{"compound": "MgIrSi", "space_group": "Pnma", "system": "(100) surface", "method": "r²SCAN", "surface energy γ [J/m^2]": 1.6}
{"compound": "cubic Y₃AlO", "space_group": "Pm-3m, no. 221", "system": "(1 0 0) face", "method": "r2SCAN+rVV10", "surface energy γ [J/m^2]": 1.2}
{"compound": "monoclinic Zr₂SeS₂", "space_group": "C2/m, no. 12", "system": "(1 3 1) face", "method": "r²SCAN", "surface energy γ [J/m^2]": 0.6}
{"compound": "tetragonal NaIn₂PSe₂", "space_group": "I-4m2, no. 119", "system": "(0 0 1) face", "method": "r2SCAN+rVV10", "surface energy γ [J/m^2]": 0.5}